Computed values

At the OFR2 level, silver aluminum ditelluride (AgAlTe2) [Pmn21] (remark: doubtful: it includes the strain energy of another functional's geometry) shows a total energy with respect to the I-42d-ordered phase of 76.89 meV per atom. At the PBEsol level, Zr4TiZn5 [P4/mmm] shows an optical reflectivity at a wavelength of 589 nm of 57.73 %, a 589 nm refractive index of 3.407, a k at 589 nm of 3.581, a 193 nm refractive index of 1.903 and a k at 193 nm of 1.901. According to PBEsol, Zr2HfPdSi4 [Pm] (+2.4% uniaxial strain along [100]) has a volume of 16.7 Å^3/atom. According to rMS-RPBEl, V3WSi2C6 [P3m1] (P3m1 order with 33% unlike pairs) (remark: doubtful: it includes the strain energy of another functional's geometry) has an E − E(P3m1 order, 0% unlike pairs) of -14.57 meV per atom. At the MACE-MPA-0 (machine-learned potential) level, CsLiTlBi [R3m] shows a bulk modulus of 15 GPa. According to PBEsol, Sr2Au3AlGe4 [P-4m2] has a volume of 20.8 Å^3/atom. At the r2SCAN level, Cu2NbVO6 [R3] (-1.5% uniaxial strain along [0001]) (remark: doubtful) shows a conduction-band effective mass of 2.18 m0. At the HSE06 level, RbScGaF7 [Amm2] shows a median optical excitation energy of 15.76 eV. According to HSE06, potassium lithium molybdate (KLiMoO4) [I-4] (on the lattice of KLiCrO4) has a calculated minimum vertical band gap of 6.334 eV. At the HSE06 level, beta-magnesium pyrovanadate (+3% biaxial strain in the (001) plane) shows a calculated band gap Eg of 4.38 eV. At the MEAM (force field) level, CrCo8 [I4/mmm] (remark: without LO-TO splitting) shows a maximum zone-center phonon frequency (no LO-TO splitting) of 240 cm-1. At the PBEsol level, Fe6CoSi7 [P4/mmm] shows a mean density of states in a window of roughly ±0.4 eV centred on EF of 0.523 states/eV per atom, a spin polarisation near the Fermi level of 4.23 %, a Hill-averaged shear modulus GH of 106.9 GPa, a Hill-averaged Young's modulus of 280.8 GPa, a stiffness matrix element C11 of 443.5 GPa and a stiffness matrix element C12 of 157.1 GPa.